Calculated properties

With PET-OMat-S (machine-learned potential), we obtain for lanthanum indium nitride (LaIn2N3) (P-3m1) a bulk modulus of 140 GPa.

With PBE+D3(BJ), we obtain for copper selenide (CuSe) (P4/nmm) (biaxially strained by +2.4% in the (001) plane) a calculated band gap of 0.00 eV.